{"compound": "α-strontium metasilicate", "system": "ε_biax = +2.4% in the (001) plane", "method": "r2SCAN", "energy relative to the unstrained cell [meV/atom]": 5.576, "mean in-plane stress, positive in tension [GPa]": 2.429}
{"compound": "CaSr3Sb4N4", "space_group": "No. 8", "method": "PET-OMAD-S (machine-learned potential)", "bulk modulus [GPa]": 49}
{"compound": "GaHf2C", "space_group": "No. 166", "method": "SevenNet-l3i5 (machine-learned potential)", "remark": "without LO-TO splitting", "top optical phonon [cm-1]": 496}
{"compound": "TiAg2BeS4", "space_group": "No. 121", "system": "uniaxially strained by -3% along [100]", "method": "HSE06", "lowest optical phonon at the zone centre (negative if imaginary) [cm⁻¹]": 51.16}
{"compound": "Pb4CGe3", "space_group": "No. 115", "system": "ε_biax = +3% in the (001) plane", "method": "MACE-MPA-0 (machine-learned potential)", "energy relative to the unstrained cell [meV/atom]": 7.116, "mean in-plane stress, positive in tension [GPa]": 1.271}
{"compound": "Au2Ti", "space_group": "No. 139", "system": "ε_biax = -1.2% in the (100) plane", "method": "AM05", "net moment [μB/atom]": 0.1}
{"compound": "luzonite-type InGa3P4", "space_group": "P-43m", "method": "SG4", "lowest optical phonon at the zone centre (negative if imaginary) [cm⁻¹]": 75.99}
{"compound": "lanthanum disulphide", "space_group": "No. 12", "system": "cell parameters taken from LaSe2", "method": "PBEsol", "lowest optical phonon at the zone centre (negative if imaginary) [cm⁻¹]": 56.81, "mean electronic relative permittivity": 6.851, "long-wavelength refractive index (mean over directions)": 2.618}
{"compound": "GaAg3", "space_group": "No. 221", "method": "WC", "lowest optical phonon at the zone centre (negative if imaginary) [cm⁻¹]": 100.2}
{"compound": "Ga4BaSi3", "space_group": "No. 123", "method": "PET-OMat-S (machine-learned potential)", "elastic constant C44 [GPa]": 28.28, "Poisson's ratio (Hill average)": 0.304, "longitudinal speed of sound in a polycrystal [km/s]": 4.132, "transverse speed of sound in a polycrystal [km/s]": 2.193, "elastic Debye temperature [K]": 264.6}
{"compound": "SnGeO2", "space_group": "P21", "method": "HSE06", "mean distance from Sn to its 3 nearest neighbours [Å]": 2.180, "mean distance from Ge to its 3 nearest neighbours [Å]": 1.930}
{"compound": "CuAuK2Te2", "space_group": "No. 187", "method": "MACE-MPA-0 (machine-learned potential)", "energy of formation [eV/atom]": -0.6}
{"compound": "GaIr2Sc3", "space_group": "No. 123", "method": "PBEsol", "remark": "doubtful: two programs disagree under PBEsol", "Drude plasma energy (in the basal plane) [eV]": 3.094, "resistivity times mean free path, ρλ (in the basal plane) [10⁻¹⁶ Ω m²]": 21.86}
{"compound": "SnZnPAs", "space_group": "No. 24", "method": "HSE06", "volume [Å³/atom]": 24}
{"compound": "Sn3Ba4GeO12", "space_group": "No. 1", "method": "r2SCAN+D3(BJ)-ATM", "hole mass (harmonic mean over directions) [m_e]": 4.154}
{"compound": "AuAg3Ca4As4", "space_group": "No. 44", "system": "cell parameters taken from Ca4Ag3AuP4", "method": "PBEsol", "density of states within about 0.4 eV of the Fermi level [states/eV per atom]": 0.212}